{"formula": "Cu2MgZrO4", "sg": "C2/m", "xc": "r²SCANh", "enthalpy of formation [eV atom⁻¹]": -2.31}
{"formula": "Rh2O3", "sg": "Fddd, #70", "xc": "DFT (r2SCAN)", "mean atomic volume [Å^3/atom]": 11.7}